Computed values

## gaseous SeMePh⁺, doublet, cation of: methyl(phenyl)selenium
ωB97X-D3(BJ) results
min. Se-C distance (centre to ligand): 1.833 Å
longest Se–C distance from the central atom to a ligand: 1.919 Å
C–Se–C angle: 104 °